Calculated properties

Within transition-state theory on r²SCAN+rVV10, HfI4 adsorbed on TiN(111) + 1 ML O (next-layer N sites) + 1/3 ML H (on O) (A = 0.93 nm² per cell) (remark: not checked against measurements) is found to have a Arrhenius activation energy of molecular desorption (250 °C) of 1.32 eV, a log10 of the prefactor of molecular desorption in s⁻¹ (250 °C) of 18.1, a log10 of the rate constant of molecular desorption in s⁻¹ (150 °C) of 2.3, a log10 of the rate constant of molecular desorption in s⁻¹ (250 °C) of 5.3, a log10 of the rate constant of molecular desorption in s⁻¹ (350 °C) of 7.4 and a log10 of the rate constant of molecular desorption in s⁻¹ (450 °C) of 8.8.
Within transition-state theory on HSE06-D3(BJ)//r²SCAN+rVV10, 1-hexyne adsorbed on model SiOCH: methylated a-SiO2, 2.8 Si-CH3 nm⁻², 1.4 OH nm⁻² (A = 1.45 nm² per cell) (remark: not checked against measurements; one patch of a glass that a learned potential made; the slab may have a lower form) is found to have a Arrhenius activation energy of molecular desorption (250 °C) of 0.76 eV, a log10 of the rate constant of molecular desorption in s⁻¹ (150 °C) of 8.1, a log10 of the rate constant of molecular desorption in s⁻¹ (250 °C) of 9.9, a log10 of the rate constant of molecular desorption in s⁻¹ (350 °C) of 11.0 and a log10 of the rate constant of molecular desorption in s⁻¹ (450 °C) of 11.9.
Within transition-state theory on rev-vdW-DF2//r²SCAN+rVV10, MoCl5 adsorbed on a full inhibitor layer of 1-hexyne (bound by BuCCH → C6H9* + ½ H2; 5.4 per nm²) on clean W(110) (A = 1.48 nm² per cell) (remark: not checked against measurements; the adsorbed precursor is ionized, so this holds only at about one per cell; with estimated vibrations) is found to have a Arrhenius activation energy of molecular desorption (400 °C) of 0.81 eV, a log10 of the rate constant of molecular desorption in s⁻¹ (250 °C) of 9.1, a log10 of the rate constant of molecular desorption in s⁻¹ (400 °C) of 10.8 and a log10 of the rate constant of molecular desorption in s⁻¹ (550 °C) of 11.9.
Within transition-state theory on ωB97M-V//r²SCAN+rVV10, methoxo(methyl)bis(methylcyclopentadienyl)hafnium adsorbed on a full inhibitor layer of butanethiol (bound by BuSH + OH* → C4H9S* + H2O; 3.3 per nm²) on amorphous HfO2 with 6.7 OH/nm² (A = 1.19 nm² per cell) (remark: not checked against measurements; one patch of a glass that a learned potential made; with estimated vibrations) is found to have a Arrhenius activation energy of molecular desorption (250 °C) of 1.14 eV, a log10 of the rate constant of molecular desorption in s⁻¹ (150 °C) of 5.2, a log10 of the rate constant of molecular desorption in s⁻¹ (250 °C) of 7.8 and a log10 of the rate constant of molecular desorption in s⁻¹ (350 °C) of 9.6.
Within transition-state theory on ωB97M-V//r²SCAN+rVV10, H2 adsorbed on β-Si3N4(0001) with 6.0 OH and 6.0 NH per nm², carrying the product of O-H* + Ru(EtCp)2 → O-Ru(EtCp)* + EtCpH (A = 1.50 nm² per cell) (remark: not checked against measurements; includes a rearrangement of the surface; the slab has a lower form) is found to have a Arrhenius activation energy of molecular desorption (250 °C) of 0.31 eV, a log10 of the rate constant of molecular desorption in s⁻¹ (150 °C) of 11.4, a log10 of the rate constant of molecular desorption in s⁻¹ (250 °C) of 12.1, a log10 of the rate constant of molecular desorption in s⁻¹ (350 °C) of 12.6 and a log10 of the rate constant of molecular desorption in s⁻¹ (450 °C) of 12.9.
1,3-dimethylimidazol-2-ylidene adsorbed on clean Mo(110) (A = 1.12 nm² per cell) was studied in transition-state theory on rev-vdW-DF2//r²SCAN+rVV10 (remark: this method missed its lab check on desorption), where its Arrhenius activation energy of molecular desorption (250 °C) equals 3.37 eV, its log10 of the rate constant of molecular desorption in s⁻¹ (150 °C) equals -21.0, its log10 of the rate constant of molecular desorption in s⁻¹ (250 °C) equals -13.3, its log10 of the rate constant of molecular desorption in s⁻¹ (350 °C) equals -8.1 and its log10 of the rate constant of molecular desorption in s⁻¹ (450 °C) equals -4.4.
WCl5 adsorbed on a full inhibitor layer of (dimethylamino)trimethylsilane (bound by SiMe3(NMe2) + H* → SiC3H9* + C2H7N; 2.7 per nm²) on amorphous Al2O3 with 7.2 OH/nm² (A = 1.11 nm² per cell) was studied in transition-state theory on optB88-vdW//r²SCAN+rVV10 (remark: not checked against measurements; one patch of a glass that a learned potential made; the slab has a lower form; with estimated vibrations), where its Arrhenius activation energy of molecular desorption (400 °C) equals 0.73 eV, its log10 of the rate constant of molecular desorption in s⁻¹ (250 °C) equals 9.6, its log10 of the rate constant of molecular desorption in s⁻¹ (400 °C) equals 11.2 and its log10 of the rate constant of molecular desorption in s⁻¹ (550 °C) equals 12.2.
Within transition-state theory on HSE06-D3(BJ)//r²SCAN+rVV10, Hf(NO3)4 adsorbed on amorphous Ta2O5 with 4.7 OH/nm² (A = 1.27 nm² per cell) (remark: not checked against measurements; one patch of a glass that a learned potential made; the slab has a lower form) is found to have a Arrhenius activation energy of molecular desorption (250 °C) of 2.37 eV, a log10 of the rate constant of molecular desorption in s⁻¹ (150 °C) of -7.8, a log10 of the rate constant of molecular desorption in s⁻¹ (250 °C) of -2.4, a log10 of the rate constant of molecular desorption in s⁻¹ (350 °C) of 1.3 and a log10 of the rate constant of molecular desorption in s⁻¹ (450 °C) of 3.9.